Ru(0001)-p(2×2)-O (θ = 1/4, hcp sites), surface Ru atom (bonded to 9 Ru, and to N of the adsorbate; 1.1 Å below the adsorbate-free surface's top heavy atom) beside intact adsorbed NMe3, coverage 0.99 per nm² | PBEsol ΔSCF on r²SCAN+rVV10 geometries (remark: its lab check passed, but had no case like this) | Ru 3d5/2 core-level binding energy (CLBE, Fermi-level reference, aligned to one measured peak): 279.68 eV | ΔBE(Ru 3d5/2) vs. the substrate peak: -0.31 eV